{"compound": "H-passivated Si(100)-2×1 with each dimer atom bonded to one H", "system": "reaction SnCl4 → SnCl3* + Cl* (opening one of the surface's Si-Si bonds), slab cell with a surface area of 1.18 nm²", "method": "rev-vdW-DF2//r2SCAN+rVV10", "remark": "not checked against measurements; other bonds change too", "energy change of reaction from isolated reactants to adsorbed products [eV]": -0.96}
{"compound": "CH2NCH(ads) → CHNCH(ads) + H(ads) on IrAl(110) with mixed Al/Ir termination", "method": "rev-vdW-DF2", "remark": "not checked against measurements", "surface reaction energy ΔE, each adsorbate in its own cell [eV]": -0.34}